ωB97X-D3(BJ) gives the reactant complex (RC) of the protolysis WO(OH)3Cl(g) + H2O(g) → WO(OH)4(g) + HCl(g) (multiplicity = 1) a W-Cl bond length (bond that breaks during the reaction) of 2.41 Å, a Mayer bond order of the W–Cl bond broken in the reaction of 0.89, a H-O bond length (bond that breaks during the reaction) of 0.97 Å, a Mayer bond order of the H–O bond broken in the reaction of 0.96, a W–O distance (bond formed in the reaction) of 2.46 Å and a W–O Mayer BO (bond made in the reaction) of 0.25.
ωB97X-D3(BJ) predicts that the metathesis reaction WO2Cl2 + SiH2I2 → WO2ClI + SiH2ClI in the gas phase has a W–Cl bond distance (reacting bond, first reactant) of 2.25 Å, a W–Cl Mayer bond order in the first reactant (reacting bond) of 1.09, a Hirshfeld charge of W in the first reactant of 0.78 e, a reacting Si-I bond distance in reactant 2 of 2.41 Å, a MBO(Si–I) for the reacting bond in the second reactant of 1.18 and a q(Si) (Hirshfeld, second reactant) of 0.24 e.
ωB97X-D3(BJ) gives the reactant complex (RC) of the protolysis W(CH3O)3Cl2(g) + CH3OH(g) → W(CH3O)4Cl(g) + HCl(g) (doublet state) a W-Cl bond length (bond that breaks during the reaction) of 2.36 Å, a Mayer bond order of the W–Cl bond broken in the reaction of 0.92, a H-O bond length (bond that breaks during the reaction) of 0.97 Å, a Mayer bond order of the H–O bond broken in the reaction of 0.92, a W–O distance (bond formed in the reaction) of 2.28 Å and a W–O Mayer BO (bond made in the reaction) of 0.33.